Compound	Symmetry	System	Functional	Bader charge on P for defect charge state q = +7 [e]	Bader charge on P for defect charge state q = -1 [e]
tetragonal PbTiO3	P4mm	P on O's site, on the 1b site with 1 Ti neighbours at a mean 1.76 Å	r2SCAN	3.85	-1.16